AlHf₄C₂Te (space group No. 187), neutral hafnium vacancy defect (site 1 of 2), 32-atom cell, from the pure elements by r2SCAN meta-GGA => defect formation energy 3.48 eV
InTlRb₂O₄ (space group No. 10), neutral indium vacancy defect, 32-atom cell, from the pure elements by r2SCAN+rVV10 (remark: doubtful: it includes the strain energy of another functional's geometry) => defect formation energy 9.16 eV
ordered Mg₀.₂₅Cd₀.₅Zn₀.₂₅Se (space group No. 111), neutral cadmium interstitial, 32-atom cell, from the pure elements by PET-OMAD-S (machine-learned potential) => defect formation energy 2.16 eV
GaFeMn₂ (space group No. 123), neutral manganese on the gallium site, 32-atom cell, from the pure elements by r2SCAN meta-GGA (remark: doubtful: it relaxed to a cell whose proportions differ from the given one's by over 8%) => defect formation energy 1.33 eV
Y₅BSe₄ (space group No. 87), neutral boron vacancy defect, 40-atom cell, from the pure elements by HSE06 hybrid DFT (remark: doubtful: it includes the strain energy of another functional's geometry) => defect formation energy 1.57 eV
cadmium tin arsenide (CdSnAs₂) (space group No. 115), neutral cadmium vacancy defect, 32-atom cell, from the pure elements by r2SCAN+D3(BJ) (remark: doubtful) => defect formation energy 1.95 eV
In₂ZnIr (space group No. 194), neutral interstitial neon, 32-atom cell, from the pure elements by HSE06 hybrid DFT (remark: doubtful: it includes the strain energy of another functional's geometry) => defect formation energy 2.69 eV
Ni₄Hf₃Si₄ (space group No. 71), neutral nickel vacancy defect, 33-atom cell, from the pure elements by r2SCAN meta-GGA => defect formation energy 2.08 eV
Au3Ag2Bi3 (space group P63/mcm), neutral Au-on-Ag antisite, 32-atom cell, from the pure elements by DFT (PBEsol) => defect formation energy 0.03 eV
Y₂SSeH₂ (space group No. 164), neutral sulfur on the selenium site, 54-atom cell, from the pure elements by AM05 (remark: doubtful: it includes the strain energy of another functional's geometry) => defect formation energy -0.16 eV
BaLa2Zn3 (space group P4/mmm), neutral Zn-on-La antisite, 24-atom cell, from the pure elements by PET-MAD-S 1.6 (machine-learned potential) => defect formation energy 0.77 eV
Al₅Ag₄Ni (space group No. 6), neutral aluminum vacancy defect (site 4 of 5), 40-atom cell, from the pure elements by HSE06 hybrid DFT (remark: doubtful: it includes the strain energy of another functional's geometry) => defect formation energy 0.58 eV
ordered In₀.₈₇₅Ga₀.₁₂₅As₀.₆₂₅Sb₀.₃₇₅ (space group No. 6), neutral indium vacancy defect (site 7 of 7), 32-atom cell, from the pure elements by DFT (PBEsol) => defect formation energy 2.28 eV
CaLaInSn (space group F-43m), neutral Sn-on-Ca antisite, 32-atom cell, from the pure elements by r2SCAN+SOC (remark: doubtful) => defect formation energy 1.11 eV
Sn₇Pd₅ (space group No. 107), neutral interstitial oxygen, 36-atom cell, Sn-rich by rVV10 (remark: doubtful: it includes the strain energy of another functional's geometry) => defect formation energy -1.48 eV
Zn₃AuSr₄ (space group No. 25), neutral interstitial xenon, 32-atom cell, from the pure elements by SCAN+rVV10 (remark: doubtful: it includes the strain energy of another functional's geometry) => defect formation energy 2.79 eV
PdPt₂V (space group No. 123), neutral interstitial nitrogen, 32-atom cell, from the pure elements by DFT-LDA (remark: doubtful: it includes the strain energy of another functional's geometry) => defect formation energy 0.15 eV
Mo2Re2S5Te3 (space group Pm), neutral Te vacancy (site 1 of 3), 48-atom cell, from the pure elements by r2SCAN+rVV10 => defect formation energy 1.07 eV
aluminum selenide (Al₂Se₃) (space group No. 156), neutral aluminum interstitial, 45-atom cell, Se-rich by PBEsol+D3 (remark: doubtful: it includes the strain energy of another functional's geometry) => defect formation energy 3.91 eV
TaSiC₂ (space group No. 115), neutral silicon vacancy defect, 32-atom cell, from the pure elements by r2SCAN meta-GGA => defect formation energy 5.21 eV
Zn₆MgSe₇ (space group No. 160), neutral selenium vacancy defect (site 6 of 7), 42-atom cell, from the pure elements by r2SCAN meta-GGA => defect formation energy 3.86 eV
Ca2CoPt3Si4 (space group P-4m2), neutral Co-on-Si antisite (site 2 of 3), 30-atom cell, from the pure elements by HSE06 hybrid DFT (remark: doubtful: it includes the strain energy of another functional's geometry) => defect formation energy 0.62 eV
Al₂CdS₃Se (space group No. 1), neutral cadmium vacancy defect, 35-atom cell, from the pure elements by HSE06 hybrid DFT => defect formation energy 4.15 eV
AgBSe₂, neutral silver on the selenium site (3-fold site) in a sheet, 32-atom cell, from the pure elements by r2SCAN meta-GGA (remark: doubtful: it includes the strain energy of another functional's geometry) => defect formation energy 2.75 eV